crystal	symmetry	case	method	workfunction [eV]
MAX-phase chromium germanium carbide(10-12) surface	-	-	DFT (PBEsol)	4.3
cubic perovskite SrNbO3	Pm-3m	(100) surface	r²SCAN+rVV10	2.5
W4CoB4(112) surface	#12	ISPIN = 1	DFT (r2SCAN)	4.9
Sc5Rh2	C2/c	(310) surface	DFT (r2SCAN)	3.5
BaSc4RuIr3(001) surface	#129	-	DFT (r2SCAN)	2.3
Mg2CoGa2(107) surface	#139	-	DFT (r2SCAN)	4.0
ScTi5N4(010) surface	#47	-	DFT (r2SCAN)	2.5
CsMo3Se3	P63/m	(12-30) surface	r²SCAN+rVV10	3.3
La2NiN	Cmcm	(111) surface, no spin	DFT (r2SCAN)	2.4
Laves phase Mg2Cu3Si(10-12) surface	-	-	DFT (r2SCAN)	3.5
TiIr(111) surface	#63	-	DFT (r2SCAN)	4.2
InTe3(113) surface	#129	-	r²SCAN+rVV10	4.4
ScNiB2(131) surface	#63	ISPIN = 1	DFT (r2SCAN)	4.2
ScNi3(10-11) surface	#166	-	DFT (r2SCAN)	3.5
Co9Ga8Sb2(122) surface	#2	-	DFT (r2SCAN)	4.6
Ba2Ag2O5(102) surface	#84	-	DFT (r2SCAN)	3.6
Ti4Ru3(11-20) surface	#148	-	DFT (r2SCAN)	3.7
W2NiRu	Pmmn	(010) surface, no spin	DFT (r2SCAN)	4.9
Sc3Rh4Al(11-20) surface	#166	-	DFT (r2SCAN)	4.1
LaPt4Hg(110) surface	#216	-	DFT (r2SCAN)	4.3
Sc2Pd6B(0001) surface	#166	-	DFT (r2SCAN)	4.6
B2 HfNi	Pm-3m	(110) surface, no spin	DFT (r2SCAN)	3.9
PdGaSn(100) surface	#216	-	DFT (PBEsol)	4.5
TaNiPt2(213) surface	#139	ISPIN = 1	DFT (r2SCAN)	4.9
Nb2Re(102) surface	#139	-	DFT (r2SCAN)	4.0
divanadium carbide (V2C)	#162	(11-22)-oriented surface	DFT (r2SCAN)	3.8
Mg5RhPd5Pb(100) surface	#119	-	DFT (r2SCAN)	4.1
Zr3Nb2MnGe3(132) surface	#71	-	DFT (r2SCAN)	4.2
VW2O6	P42/mnm	(110) surface	DFT (r2SCAN)	4.5
Zr2TaGa(331) surface	#225	-	DFT (r2SCAN)	3.8
Gd3GaO(110) surface	#221	-	DFT (r2SCAN)	2.8
ThRu2P2(10-11) surface	#154	-	DFT (r2SCAN)	4.4